Calculated properties

Formula, Case, Theory, Remark, Result
interstitial H atom near the interface of a GeO2 layer on Ge(001), "depth 4.2 Å in Ge (interface 1), bonded to 2 Ge in charge state +1 and to 1 Ge in charge state -1", r2SCAN, one site in one model; a metastable level in HSE06; the same calculation in HSE06 missed its lab check, energy of the +1/0 charge transition level above the valence-band maximum of germanium 0.15 eV
O-vacancy defect near the interface between Al2O3 and Ge(001), "3.4 Å deep in a-Al2O3 on the lower Ge(001) face, interface 2, 3 Al neighbours", HSE06, one site in one model; one charge is only metastable; a nearby site is lower; a lower state of another sort isn't counted; includes a wider rearrangement of the stack; not converged with the cell's size; a lower structure may be missing; this method missed its lab check, "energy of the +2/+1 charge transition level above the valence-band maximum of germanium 1.13 eV; trap depth below the Ge conduction band, +2/+1 transition -0.46 eV; +2/+1 trap level above the valence band edge of amorphous Al2O3 3.39 eV; (+2/+1) charge transition level below the CBM of amorphous Al2O3 2.05 eV; energy of the +2/0 charge transition level above the valence-band maximum of germanium 0.95 eV; trap depth below the Ge conduction band, +2/0 transition -0.29 eV"